First-principles data

PET-OMat-S (machine-learned potential) predicts that VRu₃ (Imm2, orthorhombic) has a ΔE_f of -0.12 eV/atom.
PET-MAD-S 1.6 (machine-learned potential) gives Sc₆As₄TeS (C2/m, monoclinic) (uniaxial strain ε = +2% along [001]) a strain energy of 3.230 meV atom⁻¹ and a σ (uniaxial, tension positive) of 2.464 GPa.
PET-OMAD-S (machine-learned potential) gives Cd₂Zn₂SSe₃ (R3m, rhombohedral) a lowest zone-center optical phonon frequency (negative if imaginary) of 29.14 cm-1.
r²SCAN gives Lu₂Pt₅Si₂ (P4/mmm, tetragonal) an average volume per atom of 16.7 Å^3/atom.
PBEsol gives HfZr₃Si₂C₆ (P3m1, trigonal) an average volume per atom of 14.1 Å^3/atom.
PBEsol gives SiO₂ (P2₁/c, monoclinic) a lattice constant a of 13.96 Å, a b-axis length of 5.031 Å, a length of lattice vector c of 17.43 Å, a density of 2.031 g/cm³, a mean nearest-neighbor separation of 1.615 Å and an interaxial angle β in the conventional cell of 105.7 degrees. When SiO2 (phase not stated) is measured, the density is 2.66 g/cm³ (298 K).
HSE06 predicts that Cd2SiTe4 (I-42m) (on the lattice of Hg2SiTe4) has a calculated smallest valence-to-conduction band gap at the same k-point of 2.377 eV.
r2SCAN+D3(BJ) predicts that SiCl₃ (R-3, rhombohedral) (pressurized to 0.5 GPa) has a lowest photon energy hν with α ≥ 10 μm⁻¹ of 5.694 eV, a power reflection coefficient at 589 nm of 8.056 %, a real refractive index (589 nm) of 1.793, a k at 589 nm of 0.000, a real refractive index (193 nm) of 1.926 and a k at 193 nm of 0.449.
r²SCAN predicts that Ge2Sn2Se3Te (P4mm) has an average volume per atom of 26.6 Å^3/atom.
LDA (VWN) gives Tm2O2Te (P-3m1) a calculated E_gap of 0.00 eV.
PET-OMat-S (machine-learned potential) gives tetragonal TlInTe₂ (-1% (100) biaxial strain) a strain energy of 0.692 meV atom⁻¹ and a mean in-plane normal stress in the tension-positive convention of -0.344 GPa.
PBEsol gives Te₂SeSO₈ (Cm, monoclinic) (uniaxial strain ε = -0.5% along [010]) an electron effective mass m* of 0.53 m0.